Compound & Space group & Theory & ΔEf [eV per atom] & expt. \\
\hline
Si2 Zr3 & P4/mbm & DFT (r2SCAN) & -0.93 & formation enthalpy = -92 kcal/mol (tetragonal) \\
CoAuSb2 & P-3m1 & DFT (r2SCAN) & -0.01 & - \\
CsTlCl4 & I41/a & DFT (r2SCAN) & -1.40 & - \\
NiAl(BO3)(CO3) & R-3 & DFT (r2SCAN) & -2.14 & - \\
Fe1 La3 Sb6 & C2/m & DFT (r2SCAN) & -0.90 & - \\
As2 Fe4 Na3 P2 & I4/mmm & DFT (r2SCAN) & -0.38 & - \\
Pb1 Pd1 Sn1 & F-43m & DFT (r2SCAN) & -0.24 & - \\
Be3 Cr2 Si1 & Cmcm & DFT (r2SCAN) & -0.21 & - \\
N8 P2 Th3 Zn1 & P-3 & DFT (r2SCAN) & -1.33 & - \\
Fe3AlO6 & Pna21 & DFT (r2SCAN) & -2.06 & - \\
K2NaN & Fm-3m & DFT (r2SCAN) & 0.69 & - \\
NbRh & P4/mmm & DFT (r2SCAN) & -0.45 & - \\